Computed values

r2SCAN meta-GGA predicts that Y5Zr (Amm2, No. 38) has a stiffness matrix element C44 of 26.4 GPa, a stiffness matrix element C55 of 25.1 GPa and a stiffness matrix element C66 of 27.7 GPa.
r2SCAN meta-GGA predicts that Cu5O2(PO4)2 (P-1) has a stiffness matrix element C24 of -40.9 GPa, a stiffness matrix element C25 of -13.0 GPa, a stiffness matrix element C26 of -59.7 GPa, a stiffness matrix element C34 of -25.3 GPa, a stiffness matrix element C35 of -42.0 GPa and a stiffness matrix element C36 of -5.4 GPa.
r2SCAN+U predicts that Co2VO3(PO4) (Cm, No. 8) has a stiffness matrix element C44 of 67.6 GPa, a stiffness matrix element C55 of 44.4 GPa, a stiffness matrix element C66 of 33.7 GPa, a stiffness matrix element C15 of 19.9 GPa, a stiffness matrix element C25 of 14.1 GPa and a stiffness matrix element C35 of 8.5 GPa.
r2SCAN meta-GGA predicts that Cu4HfSe4 (I-42m) has a stiffness matrix element C11 of 103 GPa, a stiffness matrix element C12 of 43.5 GPa, a stiffness matrix element C13 of 50.9 GPa, a stiffness matrix element C33 of 100 GPa, a stiffness matrix element C44 of 32.9 GPa and a stiffness matrix element C66 of 40.2 GPa.